Computed values

HSE run on Ag16Cd7TiSi8O32 (P1) finished: theoretical smallest direct band-gap energy Eg,dir = 1.09 eV
r²SCAN run on Fe2Co5Ni5 (P4/mmm) finished: net spin moment = 1.54 Bohr magnetons per atom